First-principles data

* Re1 S2 Se4 Sn2 (P3m1): rVV10 lowest optical phonon at the zone centre (negative if imaginary) 17.36 cm⁻¹
* Al<sub>2</sub>S<sub>2</sub>Se (I4<sub>1</sub>md, #109): DFT-LDA mean electron effective mass 0.33 m_e
* Ti<sub>2</sub>FeH<sub>2</sub> (I4/mmm, #139): r²SCAN lowest optical phonon at the zone centre (negative if imaginary) 195.1 cm⁻¹
* Zr<sub>2</sub>GeSiO<sub>8</sub> (C2/m, #12): r²SCAN formation energy -2.86 eV/atom
* B2 YZn (Pm-3m): r²SCAN density of states within about 0.2 eV of the Fermi level 0.900 states/eV per atom, mean Fermi velocity 3.871 10⁵ m/s
* SrCd2SnSi (I4mm): PET-OMAD-S (machine-learned potential) volume 24.4 Å³/atom
* Ni<sub>2</sub>TaAl<sub>3</sub> (Cmmm, #65): PBEsol+DMFT largest lasting moment of a d shell in the paramagnet 0.059 μB, largest instantaneous moment of a d shell 1.005 μB, mass enhancement of the quasiparticles 1.164
* B<sub>2</sub>PAs (P-4m2, #115): HSE formation energy -0.29 eV/atom
* GaAlN<sub>2</sub> (P3m1, #156): DFT-LDA mean electron effective mass 0.24 m_e
* RbB<sub>2</sub>NbO<sub>6</sub> (R-3, #148): AM05 mean electronic relative permittivity 3.688, long-wavelength refractive index (mean over directions) 1.920, birefringence (extraordinary less ordinary index) -0.374; vs experimental value: RbB2NbO6 (phase not stated): refractive index = 1.757 (at 589 nm, least principal value)
* Pb<sub>2</sub>Zn<sub>5</sub>S<sub>5</sub>Te<sub>2</sub> (R3m, #160): r²SCAN lowest optical phonon at the zone centre (negative if imaginary) -25.95 cm⁻¹
* YSO (Cmce, #64): r²SCAN+D3(BJ) formation energy -3.00 eV/atom